Calculated properties

Calculations on Hf substituting for La in LaIrH6 (R-3m) (1 in 4) with vdW-DF (remark: doubtful: the moment doesn't fit the electron count, so bands are partly filled on this k-mesh) yield a total spin magnetic moment of the cell of 0.656 μ_B and a largest single-site spin moment (m_max) of 0.311 μ_B. With r2SCAN+rVV10, we obtain for a neutral Rb vacancy defect (Vac_Rb) in rubidium manganese selenide (Rb2MnSe2) (Ibam) (30-atom supercell) (remark: not the ground state) a total spin magnetic moment of the cell of 29 μ_B and a largest single-site spin moment (m_max) of 4.415 μ_B. With GGA-PBEsol, we obtain for Zn on the Bi site (Zn_Bi) (3-fold site) in calcium bismuth titanium oxide (CaBi2TiO6) (R3) (on 1 of 6 sublattice sites) (remark: doubtful: the moment doesn't fit the electron count, so bands are partly filled on this k-mesh) a total spin magnetic moment of the cell of 0.875 μ_B and a largest single-site spin moment (m_max) of 0.165 μ_B. Calculations on Mn on the Cd site (Mn_Cd) in magnesium cadmium mercury telluride (MgCdHgTe3) (P-4m2) (on 1 of 4 sublattice sites) with GGA-PBEsol yield a total spin magnetic moment of the cell of 5 μ_B and a largest single-site spin moment (m_max) of 4.146 μ_B. Calculations on Lu on the Nb site (Lu_Nb) in ferroelectric lithium niobate (on 1 of 8 sublattice sites) with r²SCAN yield a total spin magnetic moment of the cell of 2 μ_B and a largest single-site spin moment (m_max) of 0.737 μ_B. Calculations on In substituting for Zn in Sc2ZnO4 (Fd-3m) (1 in 4) with LDA (remark: doubtful) yield a total spin magnetic moment of the cell of 0.000 μ_B and a largest single-site spin moment (m_max) of 0.000 μ_B. With HSE06+D3(BJ), we obtain for vanadium on the Ti site in hafnium titanium selenide (HfTiSe4) (P2/m) (on 1 of 4 sublattice sites) a total spin magnetic moment of the cell of 1.714 μ_B and a largest single-site spin moment (m_max) of 1.836 μ_B. Calculations on a neutral Ta-on-In antisite (Ta_In) in indium tantalate (InTaO4) (Pnc2) (24-atom supercell) with LDA (remark: doubtful) yield a total spin magnetic moment of the cell of 0.447 μ_B and a largest single-site spin moment (m_max) of 0.190 μ_B.